According to PBE+D3(BJ), trigonal MgZnO₂ [P3m1] (ordered P3m1 structure with 50% unlike-atom pairs) has a V/N of 12.0 A^3/atom.
At the SevenNet-l3i5 (machine-learned potential) level, tetragonal BaSrTi₂O₆ [P4/mmm] (external pressure of 1.5 GPa) shows a V/N of 12.6 A^3/atom.
According to SCAN, PbTiO4 [Cmmm] has a ΔE_f of -2.13 eV atom⁻¹.
According to PBE, cubic VMnNiSi [F-43m] (external pressure of 16 GPa) (remark: doubtful) has a density of states within about 0.2 eV of the Fermi energy of 0.887 states/eV per atom.